First-principles data

| formula | symmetry | theory | net spin moment [μ_B/atom] |
|---|---|---|---|
| AgIr(PO4)2 | C2/m | r²SCAN | 0.0 |